First-principles data

Calculations on the elementary diffusion step of As across the O–Ge–O unit, with Si(IV) replaced by Ge, at the SiO2-on-Si(001) boundary (structural model A, around site 12, 136° and 139° Si–O–Si bridges) with PET-MAD (a learned potential) yield an E_final − E_initial for the jump of 0.439 eV and an E_mig of 1.88 eV.